Calculated properties

CdK4P2 (R-3m), element: K; r2SCAN+rVV10, harmonic; RMS displacement of K along one axis at 298 K (r2SCAN+rVV10) 0.176 Å